First-principles data

Q: What does TASK give for ordered InTa0.5Nb0.5O4 (C2)?
A: The theoretical band gap is 4.28 eV.